Calculations on NaHoO2 (R-3m, no. 166) with DFT-LDA yield a largest spin moment on one atom of 3.836 μB.
With vdW-DF-cx, we obtain for C10H24N2NiO6 (C2, no. 5) (at 3 GPa) a largest spin moment on one atom of 1.561 μB.